{"compound": "Pb2BiNbO6", "space_group": "#25", "system": "at 2 GPa", "method": "rev-vdW-DF2", "remark": "doubtful", "hole mass (harmonic mean over directions) [m_e]": 1.438}